First-principles data

r2SCAN+rVV10 run on amorphous SiO2 with a surface OH density of 4.1 nm⁻², gain peak (mostly the O-H stretch of hydrogen-bonded OH bonded to Si; the lower in wavenumber of 2 such) in the infrared difference spectrum (after less before, reacting groups only, field normal to the surface, 20 cm-1 line width) of the step O-H* + SiMe3(NEt2) → O-SiMe2(NEt2)* + CH4, A_cell = 1.5 nm² (remark: such values missed their lab check in r2SCAN+rVV10; one small patch, and a learned potential made the glass; the product may have lower forms) finished: harmonic vibrational frequency = 2834 1/cm